DFT results

compound & symmetry & method & result \\
\hline
C5H11N3S & P2_1/c, #14 & r2SCAN+rVV10 & average Bader charge of C 0.35 e; average Bader charge of H 0.13 e; average Bader charge of N -1.01 e; average Bader charge of S -0.10 e \\
FeNbTe2 & P2_1/c, #14 & r2SCAN+rVV10 & average Bader charge of Fe 0.10 e; average Bader charge of Nb 1.04 e; average Bader charge of Te -0.57 e \\
C6H12N2O8S3Zn & P21 & r2SCAN+rVV10 & average Bader charge of N -0.78 e; average Bader charge of H 0.46 e; average Bader charge of Zn 1.44 e; average Bader charge of C 0.63 e; average Bader charge of O -1.26 e; average Bader charge of S 0.28 e \\
PdRhSb2Sr & P4/nmm, #129 & DFT-r2SCAN & average Bader charge of Sr 1.44 e; average Bader charge of Rh -0.63 e; average Bader charge of Pd -0.76 e; average Bader charge of Sb -0.03 e \\
Mg7Sc2 & P-31m, #162 & DFT-r2SCAN & average Bader charge of Sc 0.55 e; average Bader charge of Mg -0.16 e \\
MnPd3Cu & C2/c & DFT-r2SCAN & average Bader charge of Mn 0.94 e; average Bader charge of Pd -0.37 e; average Bader charge of Cu 0.16 e \\
HfS6Ti & Pm, #6 & r2SCAN+rVV10 & average Bader charge of Hf 2.17 e; average Bader charge of Ti 1.80 e; average Bader charge of S -0.66 e \\
Pd2ThY & Amm2, #38 & DFT-r2SCAN & average Bader charge of Y 1.67 e; average Bader charge of Th 1.55 e; average Bader charge of Pd -1.61 e \\
Sr2Ag3Zn4Sn & P-4m2 & DFT-r2SCAN & average Bader charge of Sr 1.41 e; average Bader charge of Ag -0.68 e; average Bader charge of Zn -0.10 e; average Bader charge of Sn -0.38 e \\
Ti4MnBe3 & P4/mmm & DFT-r2SCAN & average Bader charge of Ti 1.04 e; average Bader charge of Mn -1.45 e; average Bader charge of Be -0.90 e \\
Al2O9V4 & C2/c, #15 & r2SCAN+U & average Bader charge of Al 2.59 e; average Bader charge of V 1.94 e; average Bader charge of O -1.44 e \\
vanadium(III) oxide chloride & Pmmn, #59 & r2SCAN+U+rVV10 & average Bader charge of V 1.90 e; average Bader charge of O -1.27 e; average Bader charge of Cl -0.63 e \\
C3MnS6Ta6 & C2/m, #12 & DFT-r2SCAN & average Bader charge of Mn 1.30 e; average Bader charge of Ta 1.88 e; average Bader charge of C -2.05 e; average Bader charge of S -1.07 e \\
C13H10FNO4S & Pc, #7 & r2SCAN+rVV10 & average Bader charge of C 0.02 e; average Bader charge of H 0.12 e; average Bader charge of O -0.93 e; average Bader charge of N 0.37 e; average Bader charge of S 2.60 e; average Bader charge of F -0.68 e \\
CuNi4Pd5 & P4/mmm, #123 & DFT-r2SCAN & average Bader charge of Ni 0.28 e; average Bader charge of Pd -0.27 e; average Bader charge of Cu 0.23 e \\
C13H12BrF3O2 & P2_1, #4 & r2SCAN+rVV10 & average Bader charge of C 0.24 e; average Bader charge of H 0.12 e; average Bader charge of O -1.18 e; average Bader charge of Br -0.07 e; average Bader charge of F -0.68 e \\
C18H14O & P-1 & r2SCAN+rVV10 & average Bader charge of C 0.03 e; average Bader charge of H 0.05 e; average Bader charge of O -1.21 e \\
BiCl4Rb & C2/c, #15 & r2SCAN+rVV10 & average Bader charge of Rb 0.89 e; average Bader charge of Bi 1.75 e; average Bader charge of Cl -0.66 e \\
CeRhSi2 & Cmcm, #63 & DFT-r2SCAN & average Bader charge of Ce 1.54 e; average Bader charge of Rh -1.45 e; average Bader charge of Si -0.04 e \\
Na4CdH6 & Cc & DFT-r2SCAN & average Bader charge of Na 0.84 e; average Bader charge of Cd 0.45 e; average Bader charge of H -0.64 e \\
Al7Au3Er & R-3c, #167 & DFT-r2SCAN & average Bader charge of Er 1.65 e; average Bader charge of Au -3.75 e; average Bader charge of Al 1.37 e \\
thallium manganese trichloride & Pnma, #62 & r2SCAN+U & average Bader charge of Tl 0.79 e; average Bader charge of Mn 1.47 e; average Bader charge of Cl -0.75 e \\
Cl6RaSn2 & C2/m, #12 & r2SCAN+rVV10 & average Bader charge of Ra 1.68 e; average Bader charge of Sn 1.30 e; average Bader charge of Cl -0.71 e \\
Pt(PO4)(OH) & P-1 & DFT-r2SCAN & average Bader charge of Pt 1.80 e; average Bader charge of H 0.65 e; average Bader charge of P 3.87 e; average Bader charge of O -1.26 e \\
BaBi2Sb & P4/mmm, #123 & r2SCAN+rVV10 & average Bader charge of Ba 1.18 e; average Bader charge of Bi -0.30 e; average Bader charge of Sb -0.59 e \\
Co2MnSc6 & Immm, #71 & DFT-r2SCAN & average Bader charge of Sc 1.15 e; average Bader charge of Mn -2.15 e; average Bader charge of Co -2.37 e \\
Mg8RhAu2 & C2/m & DFT-r2SCAN & average Bader charge of Mg 1.46 e; average Bader charge of Rh -4.78 e; average Bader charge of Au -3.47 e \\
CaMgPt2Ga2 & P-3m1 & DFT-r2SCAN & average Bader charge of Ca 1.46 e; average Bader charge of Mg 1.62 e; average Bader charge of Pt -1.73 e; average Bader charge of Ga 0.19 e \\
As5AuBa8 & I-4, #82 & r2SCAN+rVV10 & average Bader charge of Ba 1.26 e; average Bader charge of Au -0.97 e; average Bader charge of As -1.83 e \\
PuCu2 & Imma & DFT-r2SCAN & average Bader charge of Pu 1.16 e; average Bader charge of Cu -0.58 e \\
Ba(OCN)I & Pnma & DFT-r2SCAN & average Bader charge of Ba 1.62 e; average Bader charge of C 1.99 e; average Bader charge of O -1.33 e; average Bader charge of N -1.54 e; average Bader charge of I -0.74 e \\
As2AuPd7 & I4/mmm, #139 & DFT-r2SCAN & average Bader charge of Pd -0.03 e; average Bader charge of Au -0.19 e; average Bader charge of As 0.20 e \\